First-principles data

Formula  Symmetry  Functional  E<sub>f</sub> [eV per atom]
Ra<sub>3</sub>SnO<sub>4</sub>(O<sub>2</sub>)  No. 65  DFT-HSE06  -2.08
Mg<sub>2</sub>Fe<sub>2</sub>O<sub>5</sub>  No. 14  r2SCAN+U  -2.23